Task: estimate the GGA-PBEsol result for AgSrGe$_{3}$ in Fmm2.
Answer: average DOS within approximately ±0.4 eV of the Fermi level 0.282 states/eV per atom

Q: What does r²SCAN give for FeTe$_{5}$ in C2/m (remark: doubtful)?
A: The average DOS within approximately ±0.4 eV of the Fermi level is 0.426 states/eV per atom, the largest normal-mode wavenumber at the simulation cell's Brillouin-zone center is 187.9 cm⁻¹ and the maximum local spin moment is 3.201 Bohr magnetons.

Task: estimate the HSE result for LuLaSeS in Cm.
Answer: average DOS within approximately ±0.4 eV of the Fermi level 0.336 states/eV per atom

Q: What does r²SCAN give for Ir$_{3}$Fe in R$\bar{3}$m?
A: The average DOS within approximately ±0.4 eV of the Fermi level is 0.870 states/eV per atom, the degree of spin polarisation around E$_{F}$ is 24.85 % and the maximum local spin moment is 3.276 Bohr magnetons.

Task: estimate the LDA result for Nb$_{5}$TaS$_{6}$ in P$\bar{3}$1m.
Answer: average DOS within approximately ±0.4 eV of the Fermi level 0.590 states/eV per atom

Q: What does r2SCAN-L give for VTiC$_{2}$ in P4/mmm?
A: The average DOS within approximately ±0.4 eV of the Fermi level is 0.435 states/eV per atom and the energy relative to the composition-weighted average of TiC and VC in their Fm$\bar{3}$m forms is 13.17 meV atom⁻¹.

Task: estimate the LDA result for Mo$_{3}$TaSe$_{7}$Te in P3m1 (at 4.5 GPa).
Answer: average DOS within approximately ±0.4 eV of the Fermi level 0.237 states/eV per atom

Task: estimate the GGA-PBEsol result for RuNbHfN$_{3}$ in P312.
Answer: average DOS within approximately ±0.4 eV of the Fermi level 0.544 states/eV per atom

Task: estimate the GGA-PBEsol result for Sc8CuRuRh2 in I4/mmm, #139.
Answer: average DOS within approximately ±0.4 eV of the Fermi level 1.189 states/eV per atom, Hill shear modulus 25.59 GPa, E$_{VRH}$ 69.05 GPa, c$_{11}$ 132.9 GPa, c$_{12}$ 60.78 GPa and c$_{13}$ 71.09 GPa

Task: estimate the HSE12 result for Ni3AgAu2In6 in R-3 (+4.5% biaxial strain in the (0001) plane).
Answer: average DOS within approximately ±0.4 eV of the Fermi level 0.357 states/eV per atom, E(ε) − E(0) 35.20 meV atom⁻¹ and mean biaxial stress (tension positive) 5.682 GPa

Q: What does GGA-PBEsol give for Sc$_{2}$YLa$_{3}$Se$_{3}$S$_{3}$ in Cm?
A: The average DOS within approximately ±0.4 eV of the Fermi level is 0.490 states/eV per atom, the Hill shear modulus is 41.90 GPa, the E$_{VRH}$ is 108.3 GPa, the Poisson's ratio (Voigt–Reuss–Hill average) is 0.293, the longitudinal sound speed in the polycrystalline material is 5.002 km s⁻¹ and the speed of sound (shear waves, polycrystal) is 2.707 km s⁻¹.

Task: estimate the r²SCAN result for TiNb5W2Al4 in I4mm.
Answer: average DOS within approximately ±0.4 eV of the Fermi level 0.680 states/eV per atom

Q: What does TM give for Al$_{3}$Mg in Fmmm?
A: The average DOS within approximately ±0.4 eV of the Fermi level is 0.385 states/eV per atom.

Q: What does r²SCAN give for TaNi3 in Fmmm?
A: The average DOS within approximately ±0.4 eV of the Fermi level is 0.423 states/eV per atom.

Q: What does GGA-PBEsol give for Al$_{2}$ZrSr$_{2}$BaO$_{9}$ in P$\bar{3}$m1 (+1% biaxial strain parallel to (0001), zero out-of-plane strain)?
A: The average DOS within approximately ±0.4 eV of the Fermi level is 0.636 states/eV per atom, the E(ε) − E(0) is 2.732 meV atom⁻¹ and the mean biaxial stress (tension positive) is 3.505 GPa.

Q: What does SG4 give for AgPS in Pnma?
A: The average DOS within approximately ±0.4 eV of the Fermi level is 0.069 states/eV per atom.